an independent-particle absorption spectrum (r2SCAN+rVV10, shifted to HSE06's gap) run on CsGaSe2-mC16 (space group C2/c) finished: optical birefringence at 589 nm = 0.151, index of refraction n for 589 nm light = 2.22, calculated offset of the absorption edge above Eg = 0.21 eV
an independent-particle absorption spectrum (r2SCAN, shifted to HSE06's gap) run on CsMoAsO6 (space group Ima2) finished: optical birefringence at 589 nm = 0.116, index of refraction n for 589 nm light = 2.29, calculated offset of the absorption edge above Eg = 0.03 eV